NiPtAg6Cu8 in Pm by DFT (PBEsol) -> mean separation ⟨d⟩ between platinum and its 12 closest neighbors 2.691 angstrom, mean separation ⟨d⟩ between nickel and its 12 closest neighbors 2.673 angstrom
FeCoPtNi in Pm by DFT (PBEsol) -> mean separation ⟨d⟩ between platinum and its 12 closest neighbors 2.600 angstrom
MnFePdNiPt4 in Amm2 by DFT (PBE) -> mean separation ⟨d⟩ between platinum and its 12 closest neighbors 2.734 angstrom
Pt2Au in C2/c by DFT (r2SCAN) -> mean separation ⟨d⟩ between platinum and its 12 closest neighbors 2.826 angstrom
Ti3CoPt2GeSi2 in Amm2 by DFT (PBEsol) -> mean separation ⟨d⟩ between platinum and its 12 closest neighbors 2.750 angstrom